{"formula": "tetragonal ordered InSb0.5P0.5", "sg": "P-4m2", "xc": "WC", "remark": "doubtful: it includes the strain energy of another functional's geometry", "enthalpy of mixing ΔH_mix from the F-43m end members InSb and InP [meV/atom]": 49.03}